Task: estimate the r2SCAN result for Cu2Hf2Nb3 in Cmmm.
Answer: formation energy 0.04 eV per atom

Task: estimate the r2SCAN+rVV10 result for Y3AlTe6 in Cmc21.
Answer: net magnetic moment 0.00 μB per atom